{"formula": "CsCl-type LaAg", "sg": "Pm-3m", "xc": "PBE+D3", "DOS near EF (about ±0.2 eV) [states/eV per atom]": 1.182, "average band velocity magnitude at EF [10⁵ m/s]": 4.356}
{"formula": "monoclinic AlBP2", "sg": "C2/m", "xc": "rev-vdW-DF2", "DOS near EF (about ±0.2 eV) [states/eV per atom]": 0.048}
{"formula": "body-centered cubic vanadium", "xc": "PBEsol", "DOS near EF (about ±0.2 eV) [states/eV per atom]": 1.709, "average band velocity magnitude at EF [10⁵ m/s]": 4.091, "melting temperature [K]": 2222, "measured": "melting point 1910 °C, or 2183 K (cubic)"}
{"formula": "orthorhombic CoSi4Ti", "sg": "Amm2", "xc": "rSCAN", "DOS near EF (about ±0.2 eV) [states/eV per atom]": 0.536}
{"formula": "MnP-type platinum monogermanide", "sg": "Pnma", "case": "shear strain of +6.75% between the [001] and [010] directions", "xc": "PBE", "DOS near EF (about ±0.2 eV) [states/eV per atom]": 0.276}
{"formula": "tetragonal NbRu4TaTi2", "sg": "P4/mmm", "case": "+2% axial strain in the [110] direction", "xc": "PBE", "remark": "doubtful", "DOS near EF (about ±0.2 eV) [states/eV per atom]": 0.868}
{"formula": "hexagonal MoN2Ti", "sg": "P6_3/mmc", "case": "in the WMoN2 lattice", "xc": "PBE", "DOS near EF (about ±0.2 eV) [states/eV per atom]": 0.366}
{"formula": "orthorhombic CoIrRuW", "sg": "Pmmm", "case": "+1.5% axial strain in the [100] direction", "xc": "r2SCAN", "DOS near EF (about ±0.2 eV) [states/eV per atom]": 0.491, "average band velocity magnitude at EF [10⁵ m/s]": 4.949}
{"formula": "HfZrSe4", "sg": "P4/mmm", "xc": "LDA", "remark": "doubtful", "DOS near EF (about ±0.2 eV) [states/eV per atom]": 0.368}
{"formula": "AgHf2Sb3", "sg": "P-4m2", "xc": "r2SCAN", "DOS near EF (about ±0.2 eV) [states/eV per atom]": 0.415}
{"formula": "tetragonal AlSn2", "sg": "I4/mmm", "case": "-4.5% axial strain in the [110] direction", "xc": "PBEsol", "DOS near EF (about ±0.2 eV) [states/eV per atom]": 0.506}
{"formula": "orthorhombic BiCu6In", "sg": "Pmm2", "case": "+2.4% (001) biaxial strain", "xc": "PBE+SOC", "DOS near EF (about ±0.2 eV) [states/eV per atom]": 0.299}
{"formula": "AgPd2Ge", "sg": "Fm-3m", "case": "on the lattice of LiPd2Ge", "xc": "PBEsol", "DOS near EF (about ±0.2 eV) [states/eV per atom]": 0.385, "average band velocity magnitude at EF [10⁵ m/s]": 8.669}
{"formula": "rock-salt silver fluoride", "sg": "Fm-3m", "case": "+2.25% (001) biaxial strain", "xc": "PBE", "remark": "doubtful", "DOS near EF (about ±0.2 eV) [states/eV per atom]": 0.138}
{"formula": "orthorhombic CoCu", "sg": "Pmmn", "case": "in the PtCu lattice", "xc": "PBE", "DOS near EF (about ±0.2 eV) [states/eV per atom]": 1.022, "spin polarization near EF [%]": -67.77, "largest local magnetic moment (spin contribution) [μB]": 1.805}
{"formula": "monoclinic BiCo2In", "sg": "P2_1", "case": "at 4 GPa", "xc": "WC", "remark": "doubtful", "DOS near EF (about ±0.2 eV) [states/eV per atom]": 0.722}